tetragonal SrHfO3 (space group I4/mcm), Br substituting for O (6-fold site), 1 in 18 / GGA-PBEsol / substitutional energy: 6.72 eV
Cu2PdGeSe4 (space group I-42m), P substituting for Se, 1 in 16 / WC (remark: doubtful: it includes the strain energy of another functional's geometry) / substitutional energy: 0.27 eV
ZrSnPt3Se10 (space group P3m1), As substituting for Se (site 7 of 10), 1 in 30 / rVV10 / substitutional energy: 0.32 eV
Al5 Ir1 Ni1 Ru3 (space group #99), substitutional Cu impurity at the Ni site, 1 in 4 / HSE / substitutional energy: 0.53 eV
GdTaO4 (space group P2/c), Ir substituting for Ta, 1 in 4 / GGA-PBEsol / substitutional energy: 9.07 eV
Au1 Na3 O2 (space group #136), substitutional Mn impurity at the Au site, 1 in 8 / r²SCAN+rVV10 (remark: doubtful: it includes the strain energy of another functional's geometry) / substitutional energy: -1.10 eV
ilmenite LiNbO3, substitutional Y impurity at the Nb site, 1 in 8 / r²SCAN / substitutional energy: 3.04 eV
As1 Cu3 S4 (space group #31), substitutional In impurity at the Cu site (site 2 of 2), 1 in 12 / MACE-MPA-0 (machine-learned potential) / substitutional energy: -0.12 eV
Ge3 S2 Sn1 Te2 (space group #6), substitutional Pb impurity at the Ge site (next to 1 S), 1 in 12 / r²SCAN (remark: doubtful: it includes the strain energy of another functional's geometry) / substitutional energy: -0.77 eV
Ge2 Sn3 (space group #22), substitutional Si impurity at the Sn site (site 2 of 3), 1 in 18 / PET-MAD-S 1.6 (machine-learned potential) / substitutional energy: 0.25 eV
NpB2C (space group R-3m), P substituting for B, 1 in 12 / GGA-PBEsol / substitutional energy: 0.95 eV
Be1 Cd2 O3 (space group #36), substitutional Zn impurity at the Cd site, 1 in 16 / GGA-PBEsol / substitutional energy: -0.72 eV
HfRu3C (space group Pm-3m), Sc substituting for Hf, 1 in 8 / GGA-PBEsol / substitutional energy: 0.20 eV
Ti3Rh2Au (space group P4/mmm), Mn substituting for Ti (next to 8 Rh and 4 Ti), 1 in 12 / HSE / substitutional energy: 0.42 eV
Ca1 Cu1 O2 (space group #123), substitutional Zr impurity at the Ca site, 1 in 8 / GGA-PBEsol (remark: doubtful) / substitutional energy: -1.85 eV
Co2 Cr1 W1 (space group #123), substitutional Hf impurity at the W site, 1 in 8 / SevenNet-0 (machine-learned potential) / substitutional energy: 0.01 eV
Bi3 S3 Se1 (space group #11), substitutional P impurity at the Se site, 1 in 4 / HSE (remark: doubtful) / substitutional energy: 0.42 eV
GeS2 (space group P42/nmc), V substituting for Ge, 1 in 8 / LDA (remark: doubtful: it includes the strain energy of another functional's geometry) / substitutional energy: -0.81 eV
C1 N1 Si2 Ti4 (space group #164), substitutional Al impurity at the Si site, 1 in 8 / MACE-MPA-0 (machine-learned potential) / substitutional energy: 0.31 eV
Al2 Ga3 In1 N6 (space group #157), substitutional O impurity at the N site (next to 1 Al and 3 Ga), 1 in 18 / PBEsol+D3 (remark: doubtful: it includes the strain energy of another functional's geometry) / substitutional energy: -0.51 eV
Cl6 Ge1 Li2 Pb1 (space group #146), substitutional Ga impurity at the Ge site, 1 in 4 / r²SCAN / substitutional energy: 0.13 eV
Ge2 Mo1 Zr2 (space group #127), substitutional Hf impurity at the Zr site, 1 in 12 / r²SCAN / substitutional energy: 0.21 eV
Zn2SiO4-II, substitutional Mn impurity at the Zn site, 1 in 12 / r²SCAN / substitutional energy: -0.55 eV
As1 Ca2 Cd1 Sb1 (space group #36), substitutional Bi impurity at the Cd site, 1 in 6 / r²SCAN+D3(BJ) / substitutional energy: 2.13 eV
Mo3 Ta1 (space group #129), substitutional Zr impurity at the Ta site, 1 in 8 / r²SCAN / substitutional energy: 0.47 eV
Hg5 Se7 Zn2 (space group #1), substitutional As impurity at the Se site (site 2 of 4), 1 in 14 / r²SCAN / substitutional energy: 1.41 eV
Cu3Au-type Pt3Sn, substitutional Ge impurity at the Pt site, 1 in 24 / HSE / substitutional energy: 1.75 eV
Cd1 Hg1 Te2 (space group #122), substitutional Ga impurity at the Cd site, 1 in 8 / HSE (remark: doubtful: it includes the strain energy of another functional's geometry) / substitutional energy: 1.12 eV
Au1 Rb1 Te1 (space group #194), substitutional Ba impurity at the Rb site, 1 in 8 / r²SCAN (remark: doubtful) / substitutional energy: -0.81 eV
orthorhombic Ba2SiO4 (space group Pnma), Fe substituting for Si, 1 in 4 / r²SCAN / substitutional energy: 5.88 eV
Cu3 Ga2 Sc1 (space group #194), substitutional Mn impurity at the Sc site, 1 in 6 / GGA-PBEsol / substitutional energy: 2.13 eV
N4 Si2 Sn1 (space group #6), substitutional Cr impurity at the Si site (site 3 of 4), 1 in 8 / PET-OMat-S (machine-learned potential) / substitutional energy: 2.78 eV